Computed values

complex of Ta(CH₃)Cl₄ with In(CH₃)₂Cl formed when TaCl₅ and In(CH₃)₃ exchange ligands in the gas phase, 2S+1 = 1; ωB97X-D3(BJ); r_Ta–Cl (bond cleaved in the reaction) 2.59 Å; Mayer bond order of the reaction's scissile Ta–Cl bond 0.54; r_In–C (bond cleaved in the reaction) 5.38 Å; Mayer bond order of the reaction's scissile In–C bond 0.00; tantalum–carbon distance for the bond that the reaction forms 2.14 Å; MBO of the Ta–C bond that forms in the reaction 1.13